Computed values

We ran vdW-DF-cx on Ir3La in R-3m, no. 166 (under uniaxial strain of +3% in the [1-100] direction, other dimensions fixed) (remark: doubtful: the cells may differ in a second way, such as a distortion that only some of them made, so their differences needn't come from the stated change) and found that its density of states within about 0.4 eV of the Fermi level is 0.904 states/eV per atom.
When ScMn4Al8 in I4/mmm is calculated with PBE, the density of states within about 0.4 eV of the Fermi level is 0.671 states/eV per atom.